DFT results

Compound, Space group, System, Theory, Remark, Result
ordered In0.5Ga0.5Se, P63mc, -, r²SCAN+D4, -, lowest optical-branch frequency at the BZ center (negative for an imaginary mode) 16.33 cm⁻¹
gamma-CuTi, -, "(100) surface, film thickness 9.2 Å", PBEsol, -, mean nearest-neighbor separation 2.540 Å; geometric slab thickness excluding atomic radii 7.591 Å; smallest interatomic separation 2.498 Å
ordered GaTe0.25Se0.5S0.25, Cm, -, LDA, -, volume per atom 24.1 Å³ per atom
ordered AlAs0.5P0.5, P3m1, "(11-20) surface, film thickness 9.9 Å", LDA, doubtful: it includes the strain energy of another functional's geometry, γ_surf 0.90 J/m²